Computed values

1. Nb2TaRu3 (P4/mmm): r²SCAN ΔHf -0.29 eV/atom
2. Li7Zn (P-6m2): GGA-PBEsol ΔHf -0.03 eV/atom
3. ScGaN2 (R-3m): GGA-PBEsol ΔHf -1.11 eV/atom
4. VTaSi2 (P-6m2): MACE-MPA-0 (machine-learned potential) ΔHf 0.27 eV/atom
5. TaW2Nb (Pmmm): TPSS (remark: doubtful: it includes the strain energy of another functional's geometry) ΔHf -0.04 eV/atom
6. MgCu2Ge (Fm-3m): AM05 ΔHf -0.01 eV/atom
7. AlHfCN (R3m): GGA-PBEsol ΔHf -0.89 eV/atom
8. TaRuN (P4/nmm): PET-OMAD-S (machine-learned potential) ΔHf -0.73 eV/atom
9. PtCuAl4 (I422): GGA-PBE (remark: doubtful: it includes the strain energy of another functional's geometry) ΔHf -0.45 eV/atom
10. Nb2MoRu (P4/mmm): PET-MAD-S 1.6 (machine-learned potential) ΔHf -0.26 eV/atom
11. TiWRuIr (P4mm): r2SCAN+SOC ΔHf -0.22 eV/atom
12. GaScAl2N4 (R-3m): PET-MAD-S 1.6 (machine-learned potential) ΔHf -1.31 eV/atom
13. B2 VRu (Pm-3m): r²SCAN ΔHf -0.28 eV/atom
14. NaAlGa (P4/nmm): revPBE+D3(BJ) (remark: doubtful: it includes the strain energy of another functional's geometry) ΔHf -0.05 eV/atom
15. lead niobate (P-31m): GGA-PBEsol ΔHf -2.47 eV/atom
16. TiIrNiAl (P4mm): GGA-PBEsol ΔHf -0.72 eV/atom